Simulation summary

compound; space group; functional; bulk modulus K [GPa]
Cd4 Mg1 S3 Te2; I-4m2, No. 119; DFT (PBEsol); 51
AlGaS3; Cc; PET-OMat-S+D3(BJ) (machine-learned potential); 39